Computed values

## Sn (Fm-3m), (001) surface, 9.5 Å film
LDA results
surface formation energy: 0.47 J m-2
observed: Sn (I41/amd): mean surface energy 0.673 J/m² (at melting point, in vacuum, zero creep)